Simulation summary

1. Ti₄Co₇Ge₃Si₃ [R3m, #160], neutral Ge-on-Co antisite defect (6-fold site), 34-atom cell: LAK density of electronic states g(E) within roughly 0.4 eV on either side of the Fermi level 0.705 states/eV per atom
2. Sc₂PAs [R3̄m, #166], neutral P vacancy, 28-atom cell: TM density of electronic states g(E) within roughly 0.4 eV on either side of the Fermi level 0.245 states/eV per atom
3. Nb₃Au [Pm3̄n, #223], La at the Nb position, 8.33% La: optB88-vdW density of electronic states g(E) within roughly 0.4 eV on either side of the Fermi level 1.041 states/eV per atom
4. Ca₅In [P4/mmm, #123], Pb at the In position, 1 in 4: r2SCAN+rVV10 density of electronic states g(E) within roughly 0.4 eV on either side of the Fermi level 0.852 states/eV per atom
5. ReFe [Pmma, #51]: BLYP density of electronic states g(E) within roughly 0.4 eV on either side of the Fermi level 0.984 states/eV per atom
6. cubic TiC, Re at the Ti position, 3.7% Re: PBEsol density of electronic states g(E) within roughly 0.4 eV on either side of the Fermi level 0.215 states/eV per atom
7. Co3Ga2Ge [Cmmm], neutral Co vacancy (next to 6 Co, 4 Ga and 4 Ge), 24-atom cell: r²SCAN density of electronic states g(E) within roughly 0.4 eV on either side of the Fermi level 0.438 states/eV per atom, spin polarization near the Fermi level 10.51 %, total magnetic moment per cell 6.433 μ_B, maximum atom-resolved spin moment 0.919 μ_B
8. LaIrCoSi2 [I-4m2], Ni substituting for Co, 1 in 5: MS-PBEl density of electronic states g(E) within roughly 0.4 eV on either side of the Fermi level 0.506 states/eV per atom
9. Pd₆MnCoPt₂Ni₁₄ [Fmm2, #42]: PBEsol density of electronic states g(E) within roughly 0.4 eV on either side of the Fermi level 1.368 states/eV per atom, spin polarization near the Fermi level -53.20 %, maximum atom-resolved spin moment 3.425 μ_B, Pd₃CoPtNi₇–Pd₃MnPtNi₇ mixing energy (Pmm2 endmembers as reference) -0.214 meV/atom
10. Zr₃SnTe₈ [P6₃mc, #186]: r2SCAN+D3(BJ) density of electronic states g(E) within roughly 0.4 eV on either side of the Fermi level 0.342 states/eV per atom
11. TaW₈Mo₃ [C2/m, #12], neutral Ta-on-Mo antisite defect (next to 2 Mo and 6 W), 36-atom cell: r2SCAN+SOC density of electronic states g(E) within roughly 0.4 eV on either side of the Fermi level 0.409 states/eV per atom
12. HfNi₂As₂ [P3̄m1, #164], Co at the Ni position, 1 in 12: v2-sregTM density of electronic states g(E) within roughly 0.4 eV on either side of the Fermi level 0.646 states/eV per atom
13. Sr2AuCu [P21/m], Na substituting for Sr (next to 3 Au and 4 Cu), 1 in 16: HSE06 density of electronic states g(E) within roughly 0.4 eV on either side of the Fermi level 0.437 states/eV per atom
14. GeSi₄C₂ [Cm, #8]: HSE06 density of electronic states g(E) within roughly 0.4 eV on either side of the Fermi level 0.133 states/eV per atom
15. Ca2LaSe3 [P-3m1], S substituting for Se (next to 3 Ca and 3 La), 1 in 12: PBEsol density of electronic states g(E) within roughly 0.4 eV on either side of the Fermi level 0.286 states/eV per atom
16. Mo₃N₂ [R3̄m, #166], O at the N position, 1 in 14: PBEsol density of electronic states g(E) within roughly 0.4 eV on either side of the Fermi level 0.560 states/eV per atom